clean (110)-oriented InP surface, surface P atom (bonded to 2 In, and to O of the adsorbate; 1.3 Å above the adsorbate-free surface's top heavy atom) beside intact adsorbed O2, coverage 0.68 × 10¹⁴ cm⁻² by r2SCAN+rVV10 (remark: a bond of the surface opens) → d(P–In) 2.59 angstrom, d(P–O_ads) 1.68 angstrom